| crystal | symmetry | case | method | result |
|---|---|---|---|---|
| Sc₂AlN₃ (10-10) | P-3m1, trigonal | thickness t = 8.1 Å | DFT (PBE) | mean nearest-neighbour distance 2.010 angstrom; geometric slab thickness excluding atomic radii 6.782 angstrom; separation of the closest pair of atoms 1.893 angstrom |
| TaMoC₂ (100) | Imm2, orthorhombic | thickness t = 7.4 Å | DFT (PBEsol) | mean nearest-neighbour distance 2.110 angstrom; geometric slab thickness excluding atomic radii 5.781 angstrom; separation of the closest pair of atoms 1.994 angstrom |
| Ga₂PAs (100) | Pmn2₁, orthorhombic | thickness t = 5.9 Å | DFT (PBE) | mean nearest-neighbour distance 2.385 angstrom; geometric slab thickness excluding atomic radii 4.505 angstrom; separation of the closest pair of atoms 2.329 angstrom |
| AlV | P-6m2 | (11-20) surface, 4.1 Å film | DFT (PBEsol) | mean nearest-neighbour distance 2.484 angstrom; geometric slab thickness excluding atomic radii 2.842 angstrom; separation of the closest pair of atoms 2.238 angstrom |
| Ge₃SSeTe | P3m1, trigonal | 2D slab, 1-layer | rev-vdW-DF2 | mean nearest-neighbour distance 2.611 angstrom; vertical distance between the top and bottom atoms 9.270 angstrom; unit cell dimension a 3.829 angstrom |
| rhombohedral dibismuth triselenide | - | 2D slab, 2 ML | PBE+D3(BJ) | mean nearest-neighbour distance 2.900 angstrom; vertical distance between the top and bottom atoms 16.55 angstrom; average layer-to-layer distance 9.528 angstrom |
| WGe2 | I4/mmm | (100) surface, 5.0 Å film | DFT (PBEsol) | mean nearest-neighbour distance 2.548 angstrom; geometric slab thickness excluding atomic radii 3.526 angstrom; separation of the closest pair of atoms 2.372 angstrom |
| NbSiAs (100) | P4/nmm, tetragonal | thickness t = 3.5 Å | DFT (PBE) | mean nearest-neighbour distance 2.521 angstrom; geometric slab thickness excluding atomic radii 1.695 angstrom; separation of the closest pair of atoms 2.441 angstrom |
| CaFCl (11-20) | P6₃/mmc, hexagonal | thickness t = 9.8 Å | DFT (r2SCAN) | mean nearest-neighbour distance 2.427 angstrom; geometric slab thickness excluding atomic radii 8.034 angstrom; separation of the closest pair of atoms 2.111 angstrom |
| Sn₂GeSeTe₂ (11-20) | P3m1, trigonal | thickness t = 4.3 Å | DFT (PBE) | mean nearest-neighbour distance 2.787 angstrom; geometric slab thickness excluding atomic radii 2.095 angstrom; separation of the closest pair of atoms 2.581 angstrom |
| MoSiC₂ (11-20) | P6₃mc, hexagonal | thickness t = 4.7 Å | DFT (PBE) | mean nearest-neighbour distance 1.883 angstrom; geometric slab thickness excluding atomic radii 3.239 angstrom; separation of the closest pair of atoms 1.835 angstrom |
| pyrite palladium diselenide (001) | - | thickness t = 6.2 Å | DFT (PBEsol) | mean nearest-neighbour distance 2.465 angstrom; geometric slab thickness excluding atomic radii 4.635 angstrom; separation of the closest pair of atoms 2.441 angstrom |
| Sn₂STe (11-20) | R-3m, rhombohedral | thickness t = 4.3 Å | DFT (PBEsol) | mean nearest-neighbour distance 2.696 angstrom; geometric slab thickness excluding atomic radii 2.069 angstrom; separation of the closest pair of atoms 2.612 angstrom |
| rock salt strontium monosulfide (001) | Fm-3m, cubic | thickness t = 14.9 Å | DFT (PBEsol) | mean nearest-neighbour distance 2.960 angstrom; geometric slab thickness excluding atomic radii 11.96 angstrom; separation of the closest pair of atoms 2.929 angstrom |
| beta-TaNO | P21/c | (001) surface, 7.7 Å film | DFT (PBE) | mean nearest-neighbour distance 1.944 angstrom; geometric slab thickness excluding atomic radii 7.326 angstrom; separation of the closest pair of atoms 1.905 angstrom |
| nickel monosilicide | - | film, in (100) orientation,, ca. 8 Å thick, outermost silicon exchanged for germanium | DFT (PBEsol) | mean nearest-neighbour distance 2.296 angstrom; vertical distance between the top and bottom atoms 7.109 angstrom; nearest-neighbour distance from a substitution site to the rest of the slab 2.390 angstrom |